Simulation summary

According to DFT-PBEsol, neutral V$_{Co}$ in Sc$_2$IrCo in Fm$\bar{3}$m (32-atom cell) has a density of states within about 0.4 eV of the Fermi level of 0.438 states/eV per atom, a spin polarisation near the Fermi level of 10.36 %, a net spin moment of the cell of 2.144 μB and a largest spin moment on one atom of 0.559 μB.
According to DFT-PBEsol, a neutral S vacancy (site 1 of 3) in a sheet of TaWS3Se (36-atom cell) has a density of states within about 0.4 eV of the Fermi level of 0.502 states/eV per atom.
According to DFT-r2SCAN, Ag substituting for Ni (site 3 of 5) in HfNi12Al3 in P4/mmm (4.17% Ag) has a density of states within about 0.4 eV of the Fermi level of 0.595 states/eV per atom, a spin polarisation near the Fermi level of -35.90 %, a net spin moment of the cell of 3.869 μB and a largest spin moment on one atom of 0.414 μB.
At the MGGAC level, Sc$_4$CNS$_2$ in P2/m shows a density of states within about 0.4 eV of the Fermi level of 0.247 states/eV per atom.
At the optB88-vdW level, neutral Ti$_{Ir}$ in HfTiIr$_4$Zn$_2$ in P4/mmm (32-atom cell) shows a density of states within about 0.4 eV of the Fermi level of 0.371 states/eV per atom.
According to DFT-HSE06, Mg$_{Cu}$ (site 2 of 3) in Co$_2$NiCu$_3$Al$_6$ in P1 (1 in 9) has a density of states within about 0.4 eV of the Fermi level of 0.188 states/eV per atom, a spin polarisation near the Fermi level of -13.04 % and a largest spin moment on one atom of 1.421 μB.
At the MS-B86bl level, S$_{B}$ in Ni$_2$B in I4/mcm (1 in 8) shows a density of states within about 0.4 eV of the Fermi level of 0.589 states/eV per atom.
At the OFR2 level, CrAu$_8$Ag$_2$ in P$\bar{1}$ (remark: not the ground state) shows a density of states within about 0.4 eV of the Fermi level of 0.352 states/eV per atom, a spin polarisation near the Fermi level of 17.36 % and a largest spin moment on one atom of 3.715 μB.
According to MGGAC, Al$_{Sn}$ in La$_5$Ir$_2$Sn in Fmmm (1 in 4) has a density of states within about 0.4 eV of the Fermi level of 0.943 states/eV per atom.
According to HSE06+D3(BJ), N$_{Se}$ in 2H-NbSe$_2$ in P6$_3$/mmc (1 in 16) (remark: doubtful: the cells may differ in a second way, such as a distortion that only some of them made, so their differences needn't come from the stated change) has a density of states within about 0.4 eV of the Fermi level of 0.505 states/eV per atom.
At the rVV10 level, As$_{S}$ in 1T-NbS$_2$ (1 in 18) shows a density of states within about 0.4 eV of the Fermi level of 0.553 states/eV per atom.
According to DFT-HSE06, Zn substituting for Co in Sc4IrCo2 in R-3m (1 in 8) has a density of states within about 0.4 eV of the Fermi level of 0.466 states/eV per atom.